{"formula": "Ca3PbF8", "sg": "Pm-3m", "xc": "DFT-HSE06", "remark": "doubtful: it includes the strain energy of another functional's geometry", "energy of mixing from CaF2 and PbF2 in the Fm-3m structure [meV/atom]": 18.61}
{"formula": "CaPb3F8", "sg": "Pm-3m", "xc": "DFT-HSE06", "remark": "doubtful: it includes the strain energy of another functional's geometry", "energy of mixing from CaF2 and PbF2 in the Fm-3m structure [meV/atom]": 13.73}
{"formula": "CaPbF4", "sg": "P4/mmm", "xc": "DFT (LDA)", "energy of mixing from CaF2 and PbF2 in the Fm-3m structure [meV/atom]": 20.59}